Simulation summary

fluorinated m-HfO2(-111) slab with F coverage of 18.3 nm⁻², one impact of a neutral 75 eV Ar atom, projectile launched perpendicular to the surface, aimed to miss fluorine at height 1.0 Å by 1.14 Å and hafnium at depth 0.5 Å by 1.30 Å, 0 K substrate, negative depths lie above the highest host atom; r2SCAN molecular dynamics (remark: one trajectory, not a mean); distance of the incident particle from the nearest target atom 0.7 fs into the simulation: 3.25 Å; distance of the incident particle from the nearest target atom 4.1 fs into the simulation: 2.65 Å; distance of the incident particle from the nearest target atom 7.5 fs into the simulation: 2.09 Å; distance of the incident particle from the nearest target atom 11 fs into the simulation: 1.63 Å; distance of the incident particle from the nearest target atom 14.7 fs into the simulation: 1.51 Å; distance of the incident particle from the nearest target atom 18.8 fs into the simulation: 1.89 Å
amorphous oxide with a metal composition of In:Ga:Zn = 3:2:1, O atom (neighbours Ga at 1.88 Å (which has 4 O), Zn at 1.97 Å (4 O), In at 2.05 Å (5 O); 2.72 Å from the defect) at an O vacancy (charge 0; the missing O was bonded to 1 In and 2 Ga; nearest metals Ga at 1.5 Å, In at 1.9 Å, Ga at 2.2 Å, Ga at 3.4 Å and Ga at 3.5 Å); r2SCAN ΔSCF (remark: not checked against measurements; a learned potential made the glass); O 1s chemical shift in binding energy, referenced to the average of all O sites in the defect-free film: 0.05 eV